Simulation summary

[HSE06] MgZnHfO4 (Cm) (remark: doubtful: it includes the strain energy of another functional's geometry): enthalpy of mixing ΔH_mix from the C2/m end members Zn₂HfO₄ and Mg₂HfO₄ = 2.311 meV per atom